{"formula": "Rb3LaCl6", "sg": "R-3", "case": "selenium atom occupying a chlorine lattice site, 1/18 substitution", "xc": "vdW-DF2", "net spin moment of the cell [μB]": 1, "largest spin moment on one atom [μB]": 0.807}